Task: estimate the rev-vdW-DF2 result for SiH2I adsorbed on Co/Si-terminated CoSi(100).
Answer: net Bader charge of the adsorbate 0.01 e, Δφ on adsorption at 1.17 nm² per adsorbate -0.07 eV and highest adsorbate normal-mode frequency (harmonic approximation) 2126 cm⁻¹